{"formula": "orthorhombic BaSBr", "sg": "No. 71", "xc": "PBEsol", "remark": "without LO-TO splitting", "top optical phonon [cm-1]": 486}
{"formula": "hexagonal PbSiTeO₆", "sg": "No. 188", "xc": "MACE-MPA-0 (machine-learned potential)", "remark": "without LO-TO splitting", "top optical phonon [cm-1]": 756}
{"formula": "tetragonal MnPd₈", "sg": "No. 139", "xc": "PBEsol", "remark": "without LO-TO splitting", "top optical phonon [cm-1]": 211}
{"formula": "monoclinic C₆H₆INO", "sg": "No. 4", "xc": "r²SCAN+D3(BJ)", "remark": "without LO-TO splitting", "top optical phonon [cm-1]": 3343}
{"formula": "orthorhombic Fe₅Pt₄Pd", "sg": "No. 47", "xc": "EAM (force field)", "remark": "without LO-TO splitting", "top optical phonon [cm-1]": 241}
{"formula": "MgLi2TiS4", "sg": "I-42m", "xc": "r2SCAN", "remark": "without LO-TO splitting", "top optical phonon [cm-1]": 439}
{"formula": "tetragonal InGa₂AlSb₄", "sg": "No. 111", "xc": "SOGGA11", "remark": "without LO-TO splitting", "top optical phonon [cm-1]": 307}
{"formula": "triclinic C₂₃H₁₁F₅O₂S₂", "sg": "No. 2", "case": "pressure: 2 GPa", "xc": "r²SCAN+D3(BJ)", "remark": "without LO-TO splitting", "top optical phonon [cm-1]": 3292}
{"formula": "monoclinic C₃F₃BrN₂S₃", "sg": "No. 11", "xc": "SevenNet-l3i5+D3(BJ) (machine-learned potential)", "remark": "doubtful: it relaxed to a cell whose proportions differ from the given one's by over 8%; without LO-TO splitting", "top optical phonon [cm-1]": 1348}
{"formula": "monoclinic LiNaBi₂S₄", "sg": "No. 10", "xc": "PET-MAD-S 1.6 (machine-learned potential)", "remark": "without LO-TO splitting", "top optical phonon [cm-1]": 265}
{"formula": "monoclinic Pd₃Cu₇", "sg": "No. 12", "xc": "PBEsol", "remark": "without LO-TO splitting", "top optical phonon [cm-1]": 252}
{"formula": "tetragonal Zr₄N₂O₅", "sg": "No. 108", "xc": "PBEsol", "remark": "without LO-TO splitting", "top optical phonon [cm-1]": 753}